## rutile TiO2 [P4_2/mnm, #136], technetium incorporated on the titanium sublattice (Tc_{Ti}), charge +1, spin 1, about C2 symmetry, nucleus: Ti with 6 O at 1.93 to 1.99 Å, 3.58 Å from the atom with the most spin, mean of 2 alike
PBEsol on HSE06 geometries results
remark: hardly checked against measurements for such a metal
⁴⁷Ti isotropic hyperfine coupling constant: -1.29 MHz
⁴⁷Ti anisotropic hyperfine coupling b (A∥ = a + 2b): -0.29 MHz

## MgO, complex formed by titanium incorporated on the magnesium sublattice and a magnesium-site vacancy (Ti_{Mg}–V_{Mg}), charge -2, spin 1, about C2v symmetry, nucleus: Ti with 6 O at 2.09 to 2.21 Å, part of the defect and with the most spin
r2SCAN on HSE06 geometries results
remark: transition-metal guests' couplings missed their lab check; much of the isotropic part may be the PAW potential's error; the orbital term is left out, and may be large; in a test radical the isotropic part was over 25% off the all-electron value
⁴⁷Ti isotropic hyperfine coupling constant: 23.9 MHz